Calculations on the (110) surface of NaPbIrH6 [F-43m] (10.4 Å film) with SCAN yield an ionization potential of 5.1 eV. With HSE12, we obtain for an yttrium dopant on a calcium site (16-fold site) in Ca3Au2Ga7 [C2/m, No. 12] (1 of 9 replaced) a density of states within about 0.4 eV of the Fermi level of 0.271 states/eV per atom. Calculations on HfTa2WC4 [R3m, No. 160] with DFT (r2SCAN) yield an energy of formation of -0.6 eV per atom. Calculations on P substituting for As in Sr2As [I4/mmm] (1 in 10) with hybrid DFT (HSE06) (remark: doubtful: it includes the strain energy of another functional's geometry) yield a substitution energy of 0.4 eV. With hybrid DFT (HSE06), we obtain for Y substituting for Pt in Ti3Pt [Pm-3n] (25% Y) (remark: doubtful: the average over energy may be far from the value at the Fermi level itself, and can even change the other way) a density of states within about 0.4 eV of the Fermi level of 0.707 states/eV per atom. Calculations on a scandium dopant on a calcium site in CaPd6Bi [P4/mmm, No. 123] (1 of 4 replaced) with hybrid DFT (HSE06) yield a substitution energy of -1.5 eV. Calculations on the (010) surface plane of TiTaMo3 [Fmm2, No. 42] (9.1 Å thin film) with hybrid DFT (HSE06) yield a work function of 4.7 eV. With AM05, we obtain for a palladium dopant on a cobalt site in CoSi4 [I4/mmm, No. 139] (1 of 5 replaced) (remark: doubtful: it includes the strain energy of another functional's geometry) a substitution energy of 1.6 eV. With DFT (r2SCAN), we obtain for a silicon dopant on an aluminum site (site 1 of 2) in Sc3In2Al3N8 [P2/m, No. 10] (1 of 6 replaced) a substitution energy of 2.7 eV. Calculations on the (100) surface of CaMnRhP2 [I-4m2] (7.9 Å film) with MS-B86bl yield a net moment of 0.5 μB per atom. Calculations on the (11-20) surface plane of YAgAl4Ge2 [R-3m, No. 166] (10.5 Å thin film) with HISS yield a density of states within about 0.2 eV of the Fermi level of 0.311 states/eV per atom. With rVV10, we obtain for ZrRuRhGa [F-43m, No. 216] a density of states within about 0.2 eV of the Fermi level of 0.101 states/eV per atom. With hybrid DFT (HSE06), we obtain for the (11-20) surface plane of HgSbAs [P3m1, No. 156] (9.9 Å thin film) a theoretical band gap of 0.7 eV. Calculations on the (11-20) surface of Ba2Pt2Al [R-3m] (8.7 Å film) with DFT-PBEsol yield a work function of 2.5 eV. Calculations on a sheet of MgGa2Te4 [R-3m, No. 166] (layer count 1) with r2SCAN+rVV10 yield an ionization potential of 4.7 eV. Calculations on V substituting for Y (site 1 of 2) in cubic Y2O3 [Ia-3] (1 in 16) with DFT (r2SCAN) (remark: doubtful) yield a theoretical gap between filled and empty levels of 1.166 eV. With DFT (r2SCAN), we obtain for the (001) surface plane of MnPd10 [C2/m, No. 12] (11.8 Å thin film) a surface energy of 1.8 J/m². Calculations on a sheet of Sn2S3Se [P-1, No. 2] (2 monolayers) with r2SCAN+D3(BJ) yield a cleavage energy of 0.3 J/m². With DFT (r2SCAN), we obtain for a platinum dopant on a gold site in AuGa [Pnma, No. 62] (1 of 16 replaced) a lattice constant a of 6.101 Å, a lattice constant b of 3.616 Å, a lattice constant c of 6.371 Å, a mean distance from the doped site to its 10 nearest neighbours of 2.788 Å and a change in volume per atom of -0.982 %. With DFT-PBEsol, we obtain for InAl4Sb5 [I-4m2, No. 119] a lowest optical phonon at the zone centre (negative if imaginary) of 39.03 cm⁻¹. Calculations on C3NH5Br [P-1, No. 2] with r2SCAN+rVV10 (remark: doubtful) yield a hole mass (harmonic mean over directions) of 2.364 m_e. Calculations on a neutral tellurium-on-tin antisite defect in SrSn2Te3 [P-3m1, No. 164] (supercell size: 24 atoms) with DFT (r2SCAN) yield a theoretical widest gap near the Fermi level of 0.207 eV and a theoretical gap between filled and empty levels of 0.000 eV. With DFT (r2SCAN), we obtain for a neutral Sr vacancy in Ba3Sr [Cmcm] (32-atom cell) a density of states within about 0.4 eV of the Fermi level of 1.498 states/eV per atom. Calculations on the neutral antimony vacancy (10-fold site) in Hf5Sb3 [Fmmm, No. 69] (supercell size: 32 atoms) with v2-sregTM yield a density of states within about 0.4 eV of the Fermi level of 0.663 states/eV per atom. With DFT-PBEsol, we obtain for a gallium dopant on a mercury site in HgZnS2 [P-4m2, No. 115] (1 of 8 replaced) a theoretical widest gap near the Fermi level of 0.524 eV and a theoretical gap between filled and empty levels of 0.000 eV. With r2SCAN+SOC, we obtain for the (100) surface plane of HfTiTa2Ge2 [I4mm, No. 107] (5.7 Å thin film) a density of states within about 0.2 eV of the Fermi level of 1.106 states/eV per atom. Calculations on an aluminum dopant on an indium site in Ni3Sn-type Ti3In (1 of 6 replaced) with hybrid DFT (HSE06) (remark: doubtful: the average over energy may be far from the value at the Fermi level itself, and can even change the other way) yield a density of states within about 0.4 eV of the Fermi level of 0.649 states/eV per atom. Calculations on TiTaNbCo9 [Amm2, No. 38] with DFT-PBEsol yield a density of states within about 0.4 eV of the Fermi level of 1.184 states/eV per atom. Calculations on CsTaSBr4 [C2, No. 5] with hybrid DFT (HSE06) yield a theoretical band gap of 2.9 eV. Calculations on the (100) surface of Hf2Nb3TiC6 [C2/m] (4.8 Å film) with DFT (r2SCAN) yield a density of states within about 0.2 eV of the Fermi level of 0.470 states/eV per atom. With DFT (LDA), we obtain for NaAlSnPbO6 [R3, No. 146] an energy of formation of -2.1 eV per atom. With DFT (r2SCAN), we obtain for In5AlP2As4 [P3m1] a theoretical widest gap near the Fermi level of 0.565 eV and a theoretical gap between filled and empty levels of 0.565 eV.